Compound; Symmetry; Case; Functional; Remark; Result
uncoated NiAl(110) substrate; -; ordered monolayer of the alcohol C12H26O (R-OH → RO* + ½ H2, R = dodecyl); optB88-vdW on rev-vdW-DF2 geometries; "not checked against measurements; a small difference, which magnifies errors"; incremental reaction energy per added molecule (3.46 → 4.33 nm⁻², negative if exothermic) -3.0 eV
α-cristobalite SiO2(101) with 4.9 NH2 per nm²; -; band of the N-H stretch of weakly hydrogen-bonded NH2 bonded to Hf and Si (one mode per cell) at the reacting site after the step N-H* + HfCl4 → N-HfCl3* + HCl, 1.6 nm² cell; HSE06-D3(BJ); "such values missed their lab check in r2SCAN+rVV10; one of several forms of this termination; the product may have lower forms"; harmonic wavenumber 3430 1/cm
step O3* → O2* + O* on TMM-precovered Ru(10-15) (2.2 TMM/nm²); -; 1.35 nm² cell, tmm: trimethylenemethane; optB88-vdW//rev-vdW-DF2; "the same calculation in rev-vdW-DF2 missed its lab check on clean surfaces' barriers; the layer rearranges into a lower form than its reference; an adsorbed state may be short-lived; it may split as it lands; the layer has a lower arrangement that the search missed; the layer rearranges into a higher form than its reference, and a lower one may exist; the search may have missed a lower arrangement of the layer; the barrier may be far too high, as the top wasn't joined to the reactant; no saddle, as the path falls straight to the products; further bonds break past the saddle"; proposed-path E_max relative to infinitely separated product adsorbates 4.15 eV
nitrogen on the oxygen site near the interface of a-HfO2 on a-InGa3Zn2O8; -; 1.1 Å from interface 1 in a-HfO2, coordinated by 3 Hf; TASK; "one site in one model; includes a wider rearrangement of the stack; not converged with the cell's size; the same calculation in HSE06 missed its lab check"; "U_eff = E(q+1) + E(q−1) − 2E(q) at q = +4 0.29 eV; U_eff = E(q+1) + E(q−1) − 2E(q) at q = +3 0.27 eV; U_eff = E(q+1) + E(q−1) − 2E(q) at q = +2 -0.73 eV; U_eff = E(q+1) + E(q−1) − 2E(q) at q = +1 0.42 eV; U_eff = E(q+1) + E(q−1) − 2E(q) at q = 0 -0.49 eV"
amorphous In-Ga-Zn-O (In:Ga:Zn = 2:1:2); -; "O atom (bonded to 1 In and 2 Ga; 3.81 Å from the defect) at an O vacancy (charge +2; the missing O was bonded to 2 In and 1 Ga; nearest metals Ga at 2.0 Å, In at 2.4 Å, In at 2.4 Å, Zn at 3.1 Å and Ga at 3.3 Å)"; r²SCAN; "not checked against measurements; a learned potential made the glass; without the cell's charged background, about 0.2 eV higher per unit of positive charge; with the core hole its sign may differ"; "initial-state contribution to the O 1s binding energy shift from the average over O atoms in the defect-free film 0.70 eV; O 1s BE shift (initial state only, same atom, defective minus pristine) 0.46 eV"
cobalt aluminide; Pm-3m; uniaxial tension along [100] superimposed on a constant hydrostatic pressure of 4 GPa, other stress components relaxed, stress and strain relative to the hydrostatic state; r²SCAN; "run without spin, though a magnetic state lies lower at the highest stress; past the first instability in r2SCAN"; "enthalpy change ΔH at a tensile strain of 57.5% 981.4 meV per atom; enthalpy change ΔH at a tensile strain of 60% 1051.5 meV per atom; enthalpy change ΔH at a tensile strain of 62.5% 1121.9 meV per atom; enthalpy change ΔH at a tensile strain of 65% 1192.3 meV per atom; enthalpy change ΔH at a tensile strain of 67.5% 1262.2 meV per atom; enthalpy change ΔH at a tensile strain of 70% 1331.3 meV per atom"
vitreous La2Si2O7; -; reaction Si-O + H2 → Si-H + H-O of one molecule with one Si-O bond, at a representative 1.61 Å Si–O bond, with the attacked Si coordinated by 4 O, and the leaving O by 1 Si and 2 La at 100° and 143° to that bond; r2SCAN+rVV10; "not checked against measurements; a learned potential made the glass; the search is unsure in glasses with a metal"; initial-state energy (molecule next to the bond) referenced to the free gas and the bare glass 0.71 eV
vitreous HfSiO4; -; reaction Si-O + CH3OH → Si-OCH3 + H-O of one molecule with one Si-O bond, one bond chosen as representative, 1.62 Å long, coordination 4 O at the attacked Si and 2 Si at the leaving O, angle at that O 133°; r2SCAN on r2SCAN+rVV10 geometries; "the same calculation in r2SCAN+rVV10 missed its lab check on reaction energies; a learned potential made the glass; other bonds change too; the search is unsure in glasses with a metal"; overall reaction energy from the free gas molecule and guest-free glass to the product (negative if downhill) 1.18 eV